Calculated properties

r2SCAN predicts that B1 Be2 F2 K1 O3 in R32 (input symmetry: R32, No. 155) has a ΔE relative to R-3c of 0.00 meV per atom.

AM05 gives nickel carbide in P6_322 (remark: doubtful: it includes the strain energy of another functional's geometry) a ΔE relative to R-3c of 2.62 meV per atom.

PBEsol gives yttrium orthoferrite in Imma (remark: doubtful) a ΔE relative to R-3c of 0.15 meV per atom.